Computed values

PdAlSi [F-43m]
functional: r²SCAN
net magnetic moment μ: 0.0 Bohr magnetons per atom

Ni2GaSi2 [P63/mmc]
functional: r²SCAN
net magnetic moment μ: 0.0 Bohr magnetons per atom

C18H5 [P2/m]
functional: r2SCAN+rVV10
net magnetic moment μ: 0.0 Bohr magnetons per atom

ordered Mg0.5Hg0.25Cd0.25 [Fm-3m]
functional: r²SCAN
net magnetic moment μ: 0.0 Bohr magnetons per atom

NiAs-type scandium monotelluride
functional: r²SCAN
net magnetic moment μ: 0.0 Bohr magnetons per atom

Cu3O2(BO3) [P21/c]
functional: r2SCAN+U
net magnetic moment μ: 0.0 Bohr magnetons per atom

Ti2MnNi3Sb3 [Imm2]
functional: r²SCAN
net magnetic moment μ: 0.5 Bohr magnetons per atom

ordered Mg0.25Cd0.5Zn0.25Sb [P21]
functional: HSE06
net magnetic moment μ: 0.0 Bohr magnetons per atom

Ba4Zn4Sn19 [I-43m]
functional: r²SCAN
net magnetic moment μ: 0.0 Bohr magnetons per atom

CuCdGaS3 [Cm]
functional: HSE06
net magnetic moment μ: 0.0 Bohr magnetons per atom

ordered NdDyBiO4Br0.5Cl0.5 [P4mm]
functional: r²SCAN
remark: 4f moments left out
net magnetic moment μ: 0.0 Bohr magnetons per atom

RbPrCdS3 [P63mc]
functional: r²SCAN
remark: 4f moments left out
net magnetic moment μ: 0.0 Bohr magnetons per atom

BiSbO3 [R3c]
functional: HSE06
net magnetic moment μ: 0.0 Bohr magnetons per atom

AgCdZn2 [Cmcm]
functional: r²SCAN
net magnetic moment μ: 0.0 Bohr magnetons per atom

YSc6Se8 [Fm-3m]
functional: r²SCAN
net magnetic moment μ: 0.0 Bohr magnetons per atom

GdLuO3 [R-3]
functional: r²SCAN
net magnetic moment μ: 0.0 Bohr magnetons per atom